anatase TiO2:In,P (1 In and 1 P at Ti sites, 8-formula-unit cell), lowest in energy of the configurations sampled, Cm structure relaxed to zero stress, undistorted anatase axes a ≤ b / DFT (PBEsol) (remark: not checked against measurements; the cell is polar, so this may be a frozen ferroelectric's response; includes local shifts around the defects) / P_ion (formal charges) 13.8 μC/cm2
periodic (001) heterostructure of alternating SrTiO3 and BaTiO3 perovskite layers, 3 and 1 cation planes in turn, stress-free, space group Cm, pseudocubic axes a ≤ b / r2SCAN+rVV10 (remark: not checked against measurements; the cell is polar, so this may be a frozen ferroelectric's response; its symmetry isn't settled; omits the quantum motion that keeps real SrTiO3 non-polar) / P_ion (formal charges) 14.6 μC/cm2
Sr2TiO4 in the Ruddlesden-Popper structure with lanthanum on strontium sites and scandium on titanium sites (1 La and 1 Sc in 4 formula units), lowest arrangement found, stress-free, space group P1, the ideal Ruddlesden-Popper cell's axes a ≤ b / DFT-LDA (remark: not checked against measurements; the cell is polar, so this may be a frozen ferroelectric's response; includes local shifts around the defects) / P_ion (formal charges) 4.1 μC/cm2
perovskite phase of KTaO3, (001) thin film at a biaxial misfit strain of +1%, Amm2 symmetry, a ≤ b in pseudocubic notation / DFT (PBEsol) (remark: not checked against measurements; the cell is polar, so this may be a frozen ferroelectric's response; the soft mode is very sensitive to the pseudopotentials) / P_ion (formal charges) 12.5 μC/cm2
perovskite SrTiO3 with 1 Zn for Sr in 8 formula units, stress-free, space group Amm2, pseudocubic axes a ≤ b ≤ c / r2SCAN+rVV10 (remark: not checked against measurements; the cell is polar, so this may be a frozen ferroelectric's response; omits the quantum motion that keeps real SrTiO3 non-polar; includes local shifts around the defects) / P_ion (formal charges) 29.3 μC/cm2
perovskite-phase CaTiO3 with 1 calcium substituted for titanium and 1 oxygen vacancy for every 8 formula units, lowest-energy config. found, stress = 0, SG P1, pseudocubic a ≤ b ≤ c / DFT (PBEsol) (remark: not checked against measurements; the cell is polar, so this may be a frozen ferroelectric's response; includes local shifts around the defects) / P_ion (formal charges) 14.2 μC/cm2
Ruddlesden-Popper Sr3Hf2O7, (001) film at +2% biaxial strain, space group Cmc21, the ideal Ruddlesden-Popper cell's axes a ≤ b / r2SCAN+rVV10 (remark: not checked against measurements; the cell is polar, so this may be a frozen ferroelectric's response) / P_ion (formal charges) 5.3 μC/cm2
anatase TiO2 with 1 Ce for Ti in 16 formula units, stress-free, space group C2, the ideal anatase cell's axes a ≤ b / DFT (PBEsol) (remark: not checked against measurements; the cell is polar, so this may be a frozen ferroelectric's response; includes local shifts around the defects) / P_ion (formal charges) 1.3 μC/cm2
rutile TiO2 with 2 Y for Ti and 1 Mo for Ti in 8 formula units, lowest arrangement found, stress-free, space group Imm2, the ideal rutile cell's axes a ≤ b / DFT-LDA (remark: not checked against measurements; the cell is polar, so this may be a frozen ferroelectric's response; undoped rutile TiO2 comes out much too soft; includes local shifts around the defects) / P_ion (formal charges) 14.5 μC/cm2
Pb-doped anatase TiO2 with 1 Pb substituting for Ti and 1 oxygen vacancy per 16 formula units, most stable configuration found, fully relaxed, Pm symmetry, ideal anatase axes, a ≤ b / DFT (PBEsol) (remark: not checked against measurements; the cell is polar, so this may be a frozen ferroelectric's response; includes local shifts around the defects) / P_ion (formal charges) 10.8 μC/cm2
Gd-doped anatase TiO2 with 2 Gd substituting for Ti and 1 oxygen vacancy per 12 formula units, most stable arrangement identified, P1 cell fully relaxed at 0 GPa, ideal anatase axis convention with a ≤ b / DFT (PBEsol) (remark: not checked against measurements; the anatase cell is partly reconstructed; an anion lies between two sites, so this means little; the cell is polar, so this may be a frozen ferroelectric's response; includes local shifts around the defects) / P_ion (formal charges) 22.4 μC/cm2
rutile TiO2 with 1 N for O and 1 interstitial H in 16 formula units, lowest arrangement found, stress-free, space group Cm, the ideal rutile cell's axes a ≤ b / r2SCAN+rVV10 (remark: not checked against measurements; the rutile cell can't hold a distortion that may lower it; the cell is polar, so this may be a frozen ferroelectric's response; undoped rutile TiO2 comes out much too soft; includes local shifts around the defects) / P_ion (formal charges) 9.2 μC/cm2